Ni2Hf3Si3 in Cmcm was studied in DFT (r2SCAN), where its mean ε2 of the transitions between bands from 800 to 2500 nm equals 27.3, its mean absorption of a small sphere in water from 700 to 1350 nm equals 5.4 μm² per μm³ and its mean absorption of a small sphere in water from 400 to 700 nm equals 13.5 μm² per μm³.